Simulation summary

## Sc6Ta3C8Br (space group P-3m1, No. 164)
r2SCAN, for its lowest face results
work function: 4.31 eV

## RbHfZr4O2N4 (space group P-6m2, No. 187)
r2SCAN, for its lowest face results
work function: 2.64 eV